DFT results

compound, symmetry, experiment, theory, result
UNi3, No. 115, -, r²SCAN, density 12.52 g/cm3; E_hull (compound itself excluded from the hull) 38 meV/atom; cohesive energy per atom 5.07 eV/atom; density of states at the Fermi level 1.01 per eV per atom
Ga32As8P23N, No. 21, -, r2SCANh, density 4.53 g/cm3
SmRhO3, No. 11, -, r2SCAN+rVV10, density 8.60 g/cm3
Re4MnIr5, No. 51, -, r²SCAN, density 20.61 g/cm3; E_hull (compound itself excluded from the hull) 13 meV/atom; cohesive energy per atom 7.24 eV/atom; density of states at the Fermi level 0.45 per eV per atom
Ta5N6, No. 193, -, r²SCAN, density 13.53 g/cm3; E_hull (compound itself excluded from the hull) 18 meV/atom; cohesive energy per atom 7.54 eV/atom; density of states at the Fermi level 0.35 per eV per atom
AlGeTe, No. 156, -, r2SCAN+rVV10, density 4.48 g/cm3; E_hull (compound itself excluded from the hull) -37 meV/atom; cohesive energy per atom 3.77 eV/atom
MgTl2SiP4, No. 121, -, r²SCAN, density 5.06 g/cm3; E_hull (compound itself excluded from the hull) 112 meV/atom; cohesive energy per atom 3.19 eV/atom
B2O3, No. 148, "B2O3 (amorphous): density = 1.84 g/cm³ (commercial glass, from specific gravity)", optB86b-vdW, density 2.20 g/cm3; E_hull (compound itself excluded from the hull) 57 meV/atom
Lu2Mn3O6, No. 2, -, r²SCAN, density 7.10 g/cm3; E_hull (compound itself excluded from the hull) 113 meV/atom; cohesive energy per atom 5.90 eV/atom
Li2HoYTe4, P3m1, -, r2SCAN+rVV10, density 5.25 g/cm3; E_hull (compound itself excluded from the hull) 29 meV/atom
ZnBeTe2, Pmn21, -, r²SCAN, density 5.35 g/cm3; E_hull (compound itself excluded from the hull) 27 meV/atom; cohesive energy per atom 2.94 eV/atom
Ti16N15, No. 123, -, r²SCAN, density 5.35 g/cm3; E_hull (compound itself excluded from the hull) 6 meV/atom; cohesive energy per atom 6.64 eV/atom; density of states at the Fermi level 0.43 per eV per atom
Li2PaCl6, No. 163, -, r2SCAN+rVV10, density 3.57 g/cm3; E_hull (compound itself excluded from the hull) 18 meV/atom; cohesive energy per atom 4.20 eV/atom
Ta3Ga2N, No. 213, -, r²SCAN, density 13.60 g/cm3; E_hull (compound itself excluded from the hull) 52 meV/atom; cohesive energy per atom 6.34 eV/atom; density of states at the Fermi level 0.26 per eV per atom
KThCuPo3, No. 63, -, r2SCAN+rVV10, density 7.71 g/cm3; E_hull (compound itself excluded from the hull) 33 meV/atom; cohesive energy per atom 4.00 eV/atom
La2GaN2, No. 11, -, r²SCAN, density 6.77 g/cm3; cohesive energy per atom 5.33 eV/atom; density of states at the Fermi level 0.138 per eV per atom
TaNiB, Cmcm, -, r²SCAN, density 12.63 g/cm3; E_hull (compound itself excluded from the hull) 31 meV/atom; cohesive energy per atom 6.91 eV/atom; density of states at the Fermi level 0.33 per eV per atom
PdAu7, I4/mmm, -, r²SCAN, density 17.95 g/cm3; E_hull (compound itself excluded from the hull) -2 meV/atom; cohesive energy per atom 3.56 eV/atom; density of states at the Fermi level 0.28 per eV per atom
SrSn2Bi, No. 166, -, r²SCAN, density 7.16 g/cm3; E_hull (compound itself excluded from the hull) 85 meV/atom; cohesive energy per atom 3.05 eV/atom; density of states at the Fermi level 0.41 per eV per atom
Li2PbTeO6, No. 146, -, r2SCAN+rVV10, density 6.84 g/cm3; E_hull (compound itself excluded from the hull) -2 meV/atom; cohesive energy per atom 4.10 eV/atom
Li8InO6, No. 148, -, r²SCAN, density 3.30 g/cm3; E_hull (compound itself excluded from the hull) 59 meV/atom; cohesive energy per atom 3.99 eV/atom; density of states at the Fermi level 0.46 per eV per atom
CaY3MgInSe8, No. 26, -, r2SCAN+rVV10, density 4.48 g/cm3; E_hull (compound itself excluded from the hull) 21 meV/atom; cohesive energy per atom 4.77 eV/atom
GdAsO4, No. 14, -, r²SCAN, density 6.44 g/cm3; E_hull (compound itself excluded from the hull) 35 meV/atom; cohesive energy per atom 5.58 eV/atom
Cu3HfTa3O11, No. 176, -, r2SCAN+U, density 8.41 g/cm3; E_hull (compound itself excluded from the hull) 30 meV/atom
Cs3Sr2F7, No. 139, -, r2SCAN+rVV10, density 4.36 g/cm3; E_hull (compound itself excluded from the hull) 25 meV/atom; cohesive energy per atom 4.61 eV/atom
BaLa2O4, Fd-3m, -, r²SCAN, density 5.51 g/cm3; E_hull (compound itself excluded from the hull) 22 meV/atom; cohesive energy per atom 6.45 eV/atom
Tl8Al4Si2Te3S11, P1, -, r2SCAN+rVV10, density 5.46 g/cm3; cohesive energy per atom 3.80 eV/atom
CrB2, No. 166, CrB2 (P6/mmm): density = 5.22 g/cm³ (pycnometry), r²SCAN, density 4.86 g/cm3; E_hull (compound itself excluded from the hull) 118 meV/atom; cohesive energy per atom 5.52 eV/atom; density of states at the Fermi level 0.12 per eV per atom
Mg5RhPd5Pb, No. 123, -, r²SCAN, density 8.22 g/cm3; E_hull (compound itself excluded from the hull) 46 meV/atom; cohesive energy per atom 3.69 eV/atom; density of states at the Fermi level 0.42 per eV per atom
ReB3, No. 187, -, r²SCAN, density 10.81 g/cm3; E_hull (compound itself excluded from the hull) 28 meV/atom; cohesive energy per atom 6.84 eV/atom; density of states at the Fermi level 0.15 per eV per atom
KHf2N3, No. 139, -, r²SCAN, density 7.93 g/cm3; E_hull (compound itself excluded from the hull) 15 meV/atom; cohesive energy per atom 6.29 eV/atom
SrLa2TaS6Cl, P21, -, r²SCAN, density 4.52 g/cm3; E_hull (compound itself excluded from the hull) 41 meV/atom; cohesive energy per atom 5.40 eV/atom